Simulation summary

hexagonal BNaPt3 (P6/mmm) by AM05 => average DOS within approximately ±0.4 eV of the Fermi level 0.288 states/eV per atom
GaAl2BN4 (Fmm2), neutral Ga-on-Al antisite (site 1 of 2), 32-atom cell by DFT-PBE => average outward relaxation of the first-neighbor shell around the defect 0.053 Å, maximum atomic displacement in the host lattice 0.059 Å
(11-20) rhombohedral MgO3Pb surface (R3c), 8.1 Å thick by DFT (LDA) => ionization potential (IP) 7.13 eV
t-tellurium, substitutional bismuth (Bi_Te), 1 of 27 replaced by PBE+D3(BJ) (remark: doubtful: the k-mesh, or the interpolation on it, may be too coarse) => length of lattice vector a 4.344 Å, c-axis length 6.051 Å, mean dopant-site bond length (CN = 2) 3.021 Å, relative change in volume per atom 0.387 %